First-principles data

amorphous HfO2 on amorphous InGa3Zn2O8, Ga atom (bonded to 4 O at 1.79 to 1.85 Å; 3.1 Å from the defect's centre; 2.1 Å into the amorphous InGa3Zn2O8 from the interface) at C on O's site with added H (charge +3; 0.7 Å into the amorphous InGa3Zn2O8 from the interface) in a stack by HSE06 ΔSCF (remark: atoms' shifts narrowly missed their lab check; one small model of the interface; includes a wider rearrangement of the stack; atoms move off their sites; a lower structure may be missing) -> EB − ⟨EB⟩ for Ga 2p (average taken inside the amorphous InGa3Zn2O8 without the defect) 0.22 eV